Tl2Cr2GeS6 (C2/m) | DFT (r2SCAN) | splitting between the top valence band and the next same-spin band: 0.29 eV
Ag2MnTi2S6 (P-31m) | DFT (r2SCAN) | splitting between the top valence band and the next same-spin band: 0.03 eV